Relaxed structures from a DFT study of Ru(Me-amd)2(CO)2 adsorbed on Al-terminated RuAl(100) precovered with 1.9 Me-amd per nm²

They can include metastable forms and reference structures, such as a clean host or a free molecule. Learned potentials proposed many of the starting structures, and made any amorphous part.

A slab (Al72C22H45N10O2Ru55), relaxed in rev-vdW-DF2 with the first 72 atoms held:
206
Lattice="12.6974 0 0 0 12.6974 0 0 0 32.5" pbc="T T F"
Al 0 0 6
Al 4.233 0 6
Al 8.465 0 6
Al 2.116 2.116 6
Al 6.349 2.116 6
Al 10.581 2.116 6
Al 0 4.233 6
Al 4.233 4.233 6
Al 8.465 4.233 6
Al 2.116 6.349 6
Al 6.349 6.349 6
Al 10.581 6.349 6
Al 0 8.465 6
Al 4.233 8.465 6
Al 8.465 8.465 6
Al 2.116 10.581 6
Al 6.349 10.581 6
Al 10.581 10.581 6
Ru 2.116 0 7.496
Ru 6.349 0 7.496
Ru 10.581 0 7.496
Ru 0 2.116 7.496
Ru 4.233 2.116 7.496
Ru 8.465 2.116 7.496
Ru 2.116 4.233 7.496
Ru 6.349 4.233 7.496
Ru 10.581 4.233 7.496
Ru 0 6.349 7.496
Ru 4.233 6.349 7.496
Ru 8.465 6.349 7.496
Ru 2.116 8.465 7.496
Ru 6.349 8.465 7.496
Ru 10.581 8.465 7.496
Ru 0 10.581 7.496
Ru 4.233 10.581 7.496
Ru 8.465 10.581 7.496
Al 0 0 8.993
Al 4.233 0 8.993
Al 8.465 0 8.993
Al 2.116 2.116 8.993
Al 6.349 2.116 8.993
Al 10.581 2.116 8.993
Al 0 4.233 8.993
Al 4.233 4.233 8.993
Al 8.465 4.233 8.993
Al 2.116 6.349 8.993
Al 6.349 6.349 8.993
Al 10.581 6.349 8.993
Al 0 8.465 8.993
Al 4.233 8.465 8.993
Al 8.465 8.465 8.993
Al 2.116 10.581 8.993
Al 6.349 10.581 8.993
Al 10.581 10.581 8.993
Ru 2.116 0 10.489
Ru 6.349 0 10.489
Ru 10.581 0 10.489
Ru 0 2.116 10.489
Ru 4.233 2.116 10.489
Ru 8.465 2.116 10.489
Ru 2.116 4.233 10.489
Ru 6.349 4.233 10.489
Ru 10.581 4.233 10.489
Ru 0 6.349 10.489
Ru 4.233 6.349 10.489
Ru 8.465 6.349 10.489
Ru 2.116 8.465 10.489
Ru 6.349 8.465 10.489
Ru 10.581 8.465 10.489
Ru 0 10.581 10.489
Ru 4.233 10.581 10.489
Ru 8.465 10.581 10.489
Al 4.221 0.004 11.944
Al 10.573 6.339 11.948
Al 0.002 8.473 11.941
Al 8.475 0.007 11.958
Al 12.682 0.009 11.97
Al 2.12 2.122 11.982
Al 10.598 2.105 11.978
Al 6.357 2.151 11.969
Al 4.232 4.248 11.988
Al 8.456 4.224 11.993
Al 12.69 4.212 11.976
Al 2.143 6.342 11.976
Al 6.333 6.345 11.987
Al 4.233 8.446 11.959
Al 8.462 8.445 11.954
Al 2.11 10.583 11.965
Al 6.348 10.59 11.962
Al 10.596 10.589 11.96
Ru 2.115 0.021 13.521
Ru 6.36 0.035 13.462
Ru 4.264 2.142 13.504
Ru 8.454 2.11 13.507
Ru 2.114 4.234 13.523
Ru 0.014 6.325 13.46
Ru 8.454 6.317 13.516
Ru 2.121 8.443 13.511
Ru 6.366 8.485 13.484
Ru 10.562 8.483 13.495
Ru 4.252 10.585 13.517
Ru 8.481 10.579 13.457
Ru 0.039 2.143 13.58
Ru 6.321 4.25 13.575
Ru 10.579 4.224 13.556
Ru 4.223 6.319 13.621
Ru 12.668 10.577 13.55
Ru 10.542 12.645 13.577
Al 4.262 0.023 14.709
Al 12.68 0.01 14.743
Al 10.568 2.094 14.745
Al 10.59 6.362 14.707
Al 12.696 8.425 14.693
Al 4.257 8.469 14.735
Al 2.113 10.579 14.741
Al 8.46 8.476 14.806
Al 8.409 0.007 14.88
Al 2.193 2.143 14.945
Al 6.383 2.145 14.933
Al 0.04 4.281 14.939
Al 2.062 6.32 14.948
Al 6.372 6.382 14.888
Al 6.383 10.612 14.864
Al 4.174 4.183 14.975
Al 8.423 4.182 14.95
Al 10.533 10.517 14.986
C 7.614 10.872 16.498
O 8.149 12.069 16.634
C 7.426 8.022 16.741
O 6.739 6.988 16.813
H 1.475 0.31 16.95
H 5.541 0.448 16.947
N 2.522 2.109 16.898
N 6.673 2.204 16.882
N 3.883 4.011 16.924
N 8.211 3.985 16.906
N 0.2 4.519 16.889
N 1.612 6.391 16.887
H 11.218 8.144 16.888
H 2.907 8.021 17.043
N 10.321 10.049 17.045
H 12.251 2.55 17.079
H 9.604 5.538 17.096
H 4.591 5.967 17.085
H 11.049 0.226 17.4
H 12.348 9.429 17.427
C 7.445 3.08 17.541
C 0.783 5.548 17.521
C 11.31 9.049 17.511
C 3.224 3.042 17.565
C 1.999 0.974 17.653
C 5.986 1.168 17.653
C 12.285 3.463 17.694
C 8.917 4.96 17.737
C 4.498 5.073 17.715
C 2.161 7.501 17.661
Ru 8.252 9.412 17.651
H 12.306 11.735 17.801
H 1.402 8.255 17.937
H 11.251 3.695 17.998
H 4.875 8.755 18.023
H 2.802 0.365 18.112
H 5.517 4.806 18.05
C 10.286 11.067 18.054
C 11.328 12.127 18.118
H 8.233 5.688 18.203
H 6.672 0.582 18.283
H 5.171 1.572 18.274
H 1.285 1.262 18.444
H 5.14 10.473 18.379
H 9.522 4.49 18.53
H 0.176 3.226 18.596
H 3.9 5.357 18.595
H 2.664 7.171 18.586
H 11.113 8.767 18.561
C 5.291 9.456 18.774
N 9.266 10.926 18.823
C 0.458 5.815 18.977
N 6.696 9.23 18.989
C 3.259 3.006 19.083
C 7.488 3.057 19.057
H 0.185 6.873 19.106
H 11.415 12.574 19.119
H 12.319 5.206 19.332
H 8.458 2.664 19.407
H 8.411 0.024 19.466
H 3.119 1.994 19.473
H 6.698 2.438 19.49
H 4.207 3.394 19.475
H 2.45 3.631 19.499
H 7.392 4.073 19.465
N 8.465 8.018 19.53
H 1.323 5.636 19.637
H 4.698 9.351 19.7
H 10.181 6.875 19.805
C 7.218 8.324 19.836
C 8.894 11.823 19.887
C 9.294 7.192 20.373
H 8.167 11.315 20.536
H 9.757 12.143 20.494
H 5.91 6.821 20.647
H 8.792 6.269 20.724
C 6.436 7.732 20.98
H 9.662 7.73 21.272
H 5.681 8.433 21.357
H 7.097 7.454 21.811

A slab (Al72C22H45N10O2Ru55), relaxed in rev-vdW-DF2 with the first 72 atoms held:
206
Lattice="12.6974 0 0 0 12.6974 0 0 0 32.5" pbc="T T F"
Al 0 0 6
Al 4.233 0 6
Al 8.465 0 6
Al 2.116 2.116 6
Al 6.349 2.116 6
Al 10.581 2.116 6
Al 0 4.233 6
Al 4.233 4.233 6
Al 8.465 4.233 6
Al 2.116 6.349 6
Al 6.349 6.349 6
Al 10.581 6.349 6
Al 0 8.465 6
Al 4.233 8.465 6
Al 8.465 8.465 6
Al 2.116 10.581 6
Al 6.349 10.581 6
Al 10.581 10.581 6
Ru 2.116 0 7.496
Ru 6.349 0 7.496
Ru 10.581 0 7.496
Ru 0 2.116 7.496
Ru 4.233 2.116 7.496
Ru 8.465 2.116 7.496
Ru 2.116 4.233 7.496
Ru 6.349 4.233 7.496
Ru 10.581 4.233 7.496
Ru 0 6.349 7.496
Ru 4.233 6.349 7.496
Ru 8.465 6.349 7.496
Ru 2.116 8.465 7.496
Ru 6.349 8.465 7.496
Ru 10.581 8.465 7.496
Ru 0 10.581 7.496
Ru 4.233 10.581 7.496
Ru 8.465 10.581 7.496
Al 0 0 8.993
Al 4.233 0 8.993
Al 8.465 0 8.993
Al 2.116 2.116 8.993
Al 6.349 2.116 8.993
Al 10.581 2.116 8.993
Al 0 4.233 8.993
Al 4.233 4.233 8.993
Al 8.465 4.233 8.993
Al 2.116 6.349 8.993
Al 6.349 6.349 8.993
Al 10.581 6.349 8.993
Al 0 8.465 8.993
Al 4.233 8.465 8.993
Al 8.465 8.465 8.993
Al 2.116 10.581 8.993
Al 6.349 10.581 8.993
Al 10.581 10.581 8.993
Ru 2.116 0 10.489
Ru 6.349 0 10.489
Ru 10.581 0 10.489
Ru 0 2.116 10.489
Ru 4.233 2.116 10.489
Ru 8.465 2.116 10.489
Ru 2.116 4.233 10.489
Ru 6.349 4.233 10.489
Ru 10.581 4.233 10.489
Ru 0 6.349 10.489
Ru 4.233 6.349 10.489
Ru 8.465 6.349 10.489
Ru 2.116 8.465 10.489
Ru 6.349 8.465 10.489
Ru 10.581 8.465 10.489
Ru 0 10.581 10.489
Ru 4.233 10.581 10.489
Ru 8.465 10.581 10.489
Al 2.118 6.345 11.944
Al 10.58 6.343 11.944
Al 4.229 0.007 11.967
Al 8.48 0.01 11.969
Al 2.132 2.107 11.968
Al 6.363 2.127 11.978
Al 10.568 2.098 11.991
Al 0 4.228 11.954
Al 4.224 4.222 11.964
Al 8.464 4.224 11.96
Al 6.347 6.352 11.953
Al 4.241 8.463 11.964
Al 8.442 8.475 11.969
Al 12.691 8.47 11.954
Al 2.096 10.596 11.971
Al 6.354 10.576 11.975
Al 10.589 10.598 11.989
Al 0.007 12.692 11.974
Ru 6.34 0.022 13.477
Ru -0.001 2.136 13.503
Ru 2.081 4.226 13.539
Ru 6.351 4.213 13.523
Ru 10.596 4.213 13.508
Ru 12.689 6.316 13.502
Ru 4.227 6.38 13.506
Ru 8.464 6.386 13.496
Ru 2.117 8.494 13.482
Ru 10.559 8.473 13.487
Ru 4.226 10.578 13.464
Ru 8.458 10.574 13.51
Ru 4.272 2.077 13.562
Ru 8.471 2.118 13.601
Ru 6.325 8.476 13.573
Ru 12.696 10.576 13.566
Ru 2.176 12.669 13.561
Ru 10.585 12.692 13.578
Al 0.031 0.022 14.732
Al 4.212 4.238 14.715
Al 8.491 4.279 14.733
Al 6.35 6.338 14.727
Al 2.112 6.378 14.708
Al 10.573 6.355 14.734
Al 12.69 8.437 14.727
Al 2.127 2.096 14.752
Al 8.438 12.666 14.758
Al 12.656 4.21 14.947
Al 4.178 8.53 14.937
Al 8.461 8.513 14.926
Al 2.164 10.568 14.944
Al 6.323 10.579 14.862
Al 6.347 2.114 14.996
Al 10.638 2.139 14.966
Al 10.533 10.527 14.952
Al 4.311 12.633 14.999
O 5.996 10.93 16.654
C 5.393 12.081 16.774
N 10.975 2.285 16.916
N 12.4 4.152 16.898
H 4.587 6.649 16.907
N 3.68 8.509 16.866
N 8.608 8.683 16.86
N 10.469 10.101 16.879
N 2.411 10.47 16.885
H 0.997 5.787 17.022
H 6.664 7.968 17.009
H 1.799 12.458 17.03
H 10.11 0.381 17.062
N 6.3 2.405 17.085
H 12.085 11.396 17.07
H 8.38 2.597 17.175
H 7.537 4.162 17.203
C 9.618 9.278 17.509
C 2.913 9.396 17.511
C 5.1 2.919 17.604
C 7.498 3.114 17.567
C 11.659 3.245 17.557
H 5.695 4.994 17.625
C 4.063 7.315 17.603
C 10.47 1.175 17.732
H 2.303 2.994 17.702
C 0.336 5.208 17.686
C 7.547 8.07 17.657
C 11.578 10.624 17.664
C 2.042 11.625 17.709
N 4.176 2.015 17.764
H 12.34 9.851 17.885
H 3.966 4.69 17.969
H 3.194 6.755 17.996
H 7.813 7.061 18.031
C 4.987 4.316 18.114
H 12.3 5.925 18.103
Ru 5.791 0.576 18.19
H 2.89 11.948 18.336
H 11.26 0.736 18.363
H 9.629 1.454 18.386
C 2.908 2.354 18.375
H 1.165 11.456 18.356
H 0.952 4.818 18.515
H 4.739 7.535 18.45
H 7.248 8.706 18.506
H 2.344 1.433 18.564
H 11.249 11.081 18.611
C 7.357 12.438 18.573
H 7.541 3.124 18.67
H 1.68 8.356 18.896
C 2.497 9.101 18.935
O 8.345 11.876 18.879
C 9.842 8.979 18.974
C 11.616 3.312 19.068
H 5.021 10.301 19.073
H 5.191 4.319 19.2
H 10.907 8.779 19.159
H 3.038 2.88 19.339
H 9.273 8.104 19.3
H 11.517 4.351 19.408
H 10.783 2.739 19.484
H 12.549 2.916 19.506
H 3.3 8.668 19.54
H 2.118 9.987 19.45
H 9.55 9.837 19.598
N 4.938 12.249 19.789
C 5.113 10.832 20.03
H 6.117 10.595 20.439
N 5.478 1.626 20.483
H 4.362 10.424 20.73
C 5.024 0.436 20.81
H 6.159 3.501 21.1
C 5.54 2.673 21.48
H 4.544 3.103 21.723
C 4.613 0.047 22.21
H 3.967 11.859 22.213
H 5.994 2.35 22.436
H 4.074 0.871 22.7
H 5.497 12.519 22.829

A slab (Al72C22H45N10O2Ru55), relaxed in rev-vdW-DF2 with the first 72 atoms held:
206
Lattice="12.6974 0 0 0 12.6974 0 0 0 32.5" pbc="T T F"
Al 0 0 6
Al 4.233 0 6
Al 8.465 0 6
Al 2.116 2.116 6
Al 6.349 2.116 6
Al 10.581 2.116 6
Al 0 4.233 6
Al 4.233 4.233 6
Al 8.465 4.233 6
Al 2.116 6.349 6
Al 6.349 6.349 6
Al 10.581 6.349 6
Al 0 8.465 6
Al 4.233 8.465 6
Al 8.465 8.465 6
Al 2.116 10.581 6
Al 6.349 10.581 6
Al 10.581 10.581 6
Ru 2.116 0 7.496
Ru 6.349 0 7.496
Ru 10.581 0 7.496
Ru 0 2.116 7.496
Ru 4.233 2.116 7.496
Ru 8.465 2.116 7.496
Ru 2.116 4.233 7.496
Ru 6.349 4.233 7.496
Ru 10.581 4.233 7.496
Ru 0 6.349 7.496
Ru 4.233 6.349 7.496
Ru 8.465 6.349 7.496
Ru 2.116 8.465 7.496
Ru 6.349 8.465 7.496
Ru 10.581 8.465 7.496
Ru 0 10.581 7.496
Ru 4.233 10.581 7.496
Ru 8.465 10.581 7.496
Al 0 0 8.993
Al 4.233 0 8.993
Al 8.465 0 8.993
Al 2.116 2.116 8.993
Al 6.349 2.116 8.993
Al 10.581 2.116 8.993
Al 0 4.233 8.993
Al 4.233 4.233 8.993
Al 8.465 4.233 8.993
Al 2.116 6.349 8.993
Al 6.349 6.349 8.993
Al 10.581 6.349 8.993
Al 0 8.465 8.993
Al 4.233 8.465 8.993
Al 8.465 8.465 8.993
Al 2.116 10.581 8.993
Al 6.349 10.581 8.993
Al 10.581 10.581 8.993
Ru 2.116 0 10.489
Ru 6.349 0 10.489
Ru 10.581 0 10.489
Ru 0 2.116 10.489
Ru 4.233 2.116 10.489
Ru 8.465 2.116 10.489
Ru 2.116 4.233 10.489
Ru 6.349 4.233 10.489
Ru 10.581 4.233 10.489
Ru 0 6.349 10.489
Ru 4.233 6.349 10.489
Ru 8.465 6.349 10.489
Ru 2.116 8.465 10.489
Ru 6.349 8.465 10.489
Ru 10.581 8.465 10.489
Ru 0 10.581 10.489
Ru 4.233 10.581 10.489
Ru 8.465 10.581 10.489
Al 4.232 12.694 11.934
Al 2.107 2.125 11.962
Al 6.365 2.119 11.952
Al 10.593 2.112 11.999
Al 4.226 4.249 11.974
Al 8.462 4.23 11.959
Al 12.696 4.199 11.96
Al 2.137 6.352 11.955
Al 6.354 6.355 11.966
Al 10.574 6.359 11.956
Al 4.237 8.442 11.974
Al 0.012 8.466 11.977
Al 8.463 8.478 11.963
Al 2.089 10.584 11.964
Al 6.363 10.577 11.971
Al 10.562 10.605 12.004
Al 8.481 12.687 11.967
Al 12.675 12.687 11.968
Ru 12.682 6.297 13.44
Ru 2.108 0.021 13.49
Ru 0.011 2.121 13.537
Ru 4.226 2.131 13.471
Ru 8.499 2.121 13.528
Ru 2.107 4.214 13.525
Ru 6.325 4.235 13.532
Ru 10.599 4.268 13.53
Ru 8.511 6.349 13.523
Ru 2.139 8.485 13.528
Ru 6.337 8.499 13.52
Ru 10.593 8.48 13.494
Ru 4.213 10.561 13.478
Ru 6.347 12.67 13.494
Ru 4.245 6.334 13.57
Ru 8.448 10.581 13.611
Ru 12.665 10.55 13.56
Ru 10.571 12.695 13.597
Al 4.216 0.007 14.683
Al 6.344 2.098 14.717
Al 8.466 4.24 14.748
Al 2.084 6.351 14.705
Al 6.381 6.38 14.741
Al 8.468 8.445 14.747
Al 0.011 12.694 14.736
Al 8.446 0.012 14.768
Al 2.119 10.615 14.821
Al 2.151 2.135 14.922
Al 4.185 4.187 14.942
Al 12.691 4.196 14.919
Al 10.665 6.403 14.947
Al 0.045 8.391 14.856
Al 4.258 8.474 14.928
Al 10.634 2.187 14.958
Al 10.594 10.505 15.035
Al 6.233 10.577 14.958
C 12.046 7.911 16.688
O 11.164 6.958 16.782
N 2.455 2.196 16.873
N 10.627 2.635 16.9
N 4.169 3.804 16.891
N 12.502 4.046 16.863
N 4.384 8.69 16.878
O 2.013 10.636 16.873
N 5.609 10.686 16.873
H 1.683 4.939 17.006
H 6.659 12.49 17.037
H 0.647 1.176 17.083
H 8.859 1.533 17.054
H 5.577 5.333 17.115
H 3.595 6.769 17.068
N 10.681 10.393 17.191
H 8.049 10.585 17.189
C 1.086 10.012 17.34
H 11.393 12.386 17.257
C 3.428 2.865 17.507
C 11.479 3.481 17.513
C 4.806 9.801 17.494
H 9.642 12.236 17.497
C 0.781 4.818 17.627
H 7.754 8.9 17.639
C 5.895 11.928 17.593
C 1.556 1.366 17.677
C 9.459 2.216 17.671
C 5.194 4.476 17.689
C 3.656 7.693 17.664
C 10.615 11.77 17.732
H 5.009 12.591 17.661
H 1.99 0.385 17.94
H 8.793 3.064 17.926
H 6.064 3.826 17.904
H 0.403 5.82 17.88
H 2.623 8.008 17.899
C 8.294 9.817 17.927
C 9.765 9.604 17.958
Ru 12.344 9.26 18.094
H 9.724 1.696 18.609
H 1.23 1.872 18.602
H 1.1 4.306 18.551
H 4.801 4.866 18.643
H 4.176 7.441 18.605
H 6.269 11.76 18.618
N 10.388 8.772 18.718
H 10.765 11.769 18.825
C 4.348 10.099 18.907
H 7.922 10.124 18.92
C 3.728 2.543 18.957
C 11.233 3.807 18.97
H 3.999 11.139 18.979
H 4.812 2.527 19.131
H 10.193 4.137 19.11
H 9.88 6.796 19.058
H 3.322 1.569 19.25
H 3.518 9.455 19.214
H 11.885 4.605 19.333
H 11.375 2.919 19.609
H 3.303 3.304 19.634
H 1.73 6.663 19.558
C 9.765 7.776 19.552
H 5.172 9.979 19.631
H 8.695 7.968 19.728
N 0.596 8.427 19.781
H 12.545 12.64 19.87
N 0.12 10.583 20.012
H 0.093 6.422 20.196
C 0.962 7.106 20.216
H 10.29 7.738 20.518
C 0.669 9.514 20.563
C 0.289 11.907 20.562
H 1.352 12.197 20.693
H 1.359 7.099 21.244
H 12.482 12.045 21.539
H 2.346 9.056 21.858
C 1.34 9.497 21.917
H 1.433 10.511 22.32
H 0.762 8.899 22.638

A slab (Al72C22H45N10O2Ru55), relaxed in rev-vdW-DF2 with the first 72 atoms held:
206
Lattice="12.6974 0 0 0 12.6974 0 0 0 32.5" pbc="T T F"
Al 0 0 6
Al 4.233 0 6
Al 8.465 0 6
Al 2.116 2.116 6
Al 6.349 2.116 6
Al 10.581 2.116 6
Al 0 4.233 6
Al 4.233 4.233 6
Al 8.465 4.233 6
Al 2.116 6.349 6
Al 6.349 6.349 6
Al 10.581 6.349 6
Al 0 8.465 6
Al 4.233 8.465 6
Al 8.465 8.465 6
Al 2.116 10.581 6
Al 6.349 10.581 6
Al 10.581 10.581 6
Ru 2.116 0 7.496
Ru 6.349 0 7.496
Ru 10.581 0 7.496
Ru 0 2.116 7.496
Ru 4.233 2.116 7.496
Ru 8.465 2.116 7.496
Ru 2.116 4.233 7.496
Ru 6.349 4.233 7.496
Ru 10.581 4.233 7.496
Ru 0 6.349 7.496
Ru 4.233 6.349 7.496
Ru 8.465 6.349 7.496
Ru 2.116 8.465 7.496
Ru 6.349 8.465 7.496
Ru 10.581 8.465 7.496
Ru 0 10.581 7.496
Ru 4.233 10.581 7.496
Ru 8.465 10.581 7.496
Al 0 0 8.993
Al 4.233 0 8.993
Al 8.465 0 8.993
Al 2.116 2.116 8.993
Al 6.349 2.116 8.993
Al 10.581 2.116 8.993
Al 0 4.233 8.993
Al 4.233 4.233 8.993
Al 8.465 4.233 8.993
Al 2.116 6.349 8.993
Al 6.349 6.349 8.993
Al 10.581 6.349 8.993
Al 0 8.465 8.993
Al 4.233 8.465 8.993
Al 8.465 8.465 8.993
Al 2.116 10.581 8.993
Al 6.349 10.581 8.993
Al 10.581 10.581 8.993
Ru 2.116 0 10.489
Ru 6.349 0 10.489
Ru 10.581 0 10.489
Ru 0 2.116 10.489
Ru 4.233 2.116 10.489
Ru 8.465 2.116 10.489
Ru 2.116 4.233 10.489
Ru 6.349 4.233 10.489
Ru 10.581 4.233 10.489
Ru 0 6.349 10.489
Ru 4.233 6.349 10.489
Ru 8.465 6.349 10.489
Ru 2.116 8.465 10.489
Ru 6.349 8.465 10.489
Ru 10.581 8.465 10.489
Ru 0 10.581 10.489
Ru 4.233 10.581 10.489
Ru 8.465 10.581 10.489
Al 4.242 0.004 11.943
Al 2.114 2.127 11.948
Al 6.353 2.103 11.951
Al 10.581 2.117 11.977
Al 0.01 4.211 11.961
Al 4.221 4.243 11.97
Al 8.476 4.241 11.951
Al 2.126 6.347 11.955
Al 6.359 6.364 11.978
Al 10.565 6.363 11.97
Al 0.009 8.461 11.979
Al 4.242 8.458 11.975
Al 8.457 8.477 11.974
Al 2.098 10.572 11.956
Al 6.361 10.565 11.991
Al 10.564 10.606 12.003
Al 8.473 12.682 11.966
Al 12.674 12.681 11.957
Ru 4.235 2.148 13.52
Ru 8.499 2.122 13.502
Ru 12.67 2.121 13.498
Ru 6.343 4.242 13.473
Ru 10.603 4.27 13.528
Ru 12.676 6.295 13.461
Ru 4.254 6.351 13.524
Ru 8.478 6.355 13.547
Ru 2.13 8.483 13.522
Ru 10.593 8.488 13.497
Ru 4.216 10.563 13.497
Ru 2.11 12.684 13.466
Ru 6.346 12.662 13.525
Ru 10.572 0.009 13.584
Ru 2.126 4.226 13.56
Ru 6.335 8.461 13.557
Ru 8.451 10.584 13.609
Ru 12.676 10.552 13.559
Al 0.016 0.007 14.726
Al 4.21 0.007 14.7
Al 2.089 2.09 14.728
Al 6.37 2.123 14.714
Al 8.461 4.24 14.727
Al 2.105 6.369 14.703
Al 8.452 0.019 14.764
Al 8.473 8.459 14.762
Al 2.119 10.591 14.837
Al 12.689 4.189 14.921
Al 4.278 4.277 14.936
Al 6.331 6.315 14.92
Al 10.627 6.403 14.95
Al 0.03 8.384 14.869
Al 4.249 8.458 14.927
Al 10.609 2.191 14.95
Al 6.239 10.536 14.987
Al 10.618 10.55 15.013
C 11.978 7.897 16.689
O 11.091 6.954 16.803
N 10.613 2.631 16.893
N 12.536 3.975 16.867
N 4.668 4.269 16.883
N 6.258 5.996 16.866
N 4.353 8.622 16.886
O 2.023 10.588 16.889
N 5.603 10.604 16.907
H 8.771 1.645 17.021
H 1.735 4.83 16.974
H 3.53 6.709 17.022
H 6.425 12.531 17.008
H 3.157 2.84 17.108
H 7.238 7.82 17.1
N 10.877 10.614 17.136
H 10.453 0.022 17.175
H 12.174 12.283 17.164
C 1.12 9.921 17.347
H 8.415 11.535 17.393
C 11.511 3.417 17.52
C 5.615 5.002 17.494
C 4.8 9.708 17.521
C 0.844 4.729 17.614
C 3.621 7.609 17.649
C 5.735 11.899 17.582
C 11.184 12 17.566
H 4.768 12.442 17.624
C 9.419 2.267 17.657
C 4.02 3.223 17.673
C 7.102 6.882 17.664
H 8.108 6.463 17.849
H 4.682 2.356 17.863
H 8.817 3.151 17.945
H 0.494 5.743 17.862
H 2.602 7.938 17.925
C 9.864 10.097 17.992
Ru 12.319 9.246 18.065
H 7.714 10.079 18.109
C 8.556 10.782 18.178
H 1.171 4.217 18.534
H 9.645 1.697 18.576
H 3.644 3.595 18.642
H 6.64 7.152 18.629
H 4.156 7.306 18.566
H 6.112 11.82 18.616
N 10.299 9.084 18.664
H 11.243 12.064 18.666
C 5.979 4.669 18.926
C 4.368 9.987 18.946
C 11.299 3.69 18.993
H 3.843 10.954 18.991
H 5.991 3.581 19.075
H 10.364 4.259 19.129
H 6.968 5.057 19.192
H 8.52 11.277 19.165
H 3.682 9.228 19.33
H 12.107 4.274 19.434
H 9.665 7.263 19.426
H 11.194 2.755 19.563
H 5.247 5.086 19.639
C 9.564 8.337 19.649
H 5.235 10.054 19.622
H 8.495 8.6 19.684
H 12.392 6.389 19.812
N 0.386 8.348 19.798
H 0.315 12.643 19.888
H 1.461 6.518 19.955
N 0.249 10.56 19.997
C 0.503 6.989 20.256
C 0.691 11.829 20.526
H 10.011 8.518 20.64
C 0.645 9.426 20.552
H 1.797 11.93 20.552
H 0.41 6.902 21.352
H 0.324 12.025 21.554
H 2.316 9.946 21.786
C 1.378 9.373 21.868
H 1.632 8.352 22.173
H 0.788 9.844 22.669
